First-principles data

1. V<sub>2</sub>Pt<sub>3</sub>Ir<sub>3</sub> (space group P-6m2): PET-MAD-S 1.6 (machine-learned potential) atomic volume 14.2 Å^3/atom
2. TaTi<sub>3</sub>Mo<sub>4</sub> (space group Pmm2): PET-OMAD-S (machine-learned potential) atomic volume 15.9 Å^3/atom